According to r2SCAN on r2SCAN+rVV10 geometries, a C atom (bonded to H, 2 C and Ru; one of 4 alike) of intact adsorbed tricarbonyl(1,3-cyclohexadiene)ruthenium on Ru(0001) with a quarter monolayer of atomic oxygen adsorbed at hcp hollows in a (2×2) arrangement (adsorbate coverage of 0.99 per nm²) has a Bader charge of C (ground state) of -0.10 e, a Bader charge of C (with the core hole, counting its charge) of -1.16 e, an adsorbate's gain of Bader electrons with the core hole (which overstates the charge transfer) of 0.82 and a range of the initial-state C 1s shifts over the like atoms (highest less lowest) of 0.35 eV.

At the r2SCAN on r2SCAN+rVV10 geometries level, a C atom (in C16H41HfN4; bonded to 3 H and C; 3.0 Å above the adsorbate-free surface's top heavy atom; one of 7 alike) of reacted Hf(NEt2)4 (turned into C16H41HfN4 (with H from the slab, on O)) on α-cristobalite SiO2(101) surface with 4.9 single silanol groups per nm² (adsorbate coverage of 0.61 per nm²) (remark: other products may be lower) shows a Bader charge of C (ground state) of -0.02 e, a Bader charge of C (with the core hole, counting its charge) of -1.13 e, an adsorbate's gain of Bader electrons with the core hole (which overstates the charge transfer) of 0.05 and a range of the initial-state C 1s shifts over the like atoms (highest less lowest) of 0.51 eV.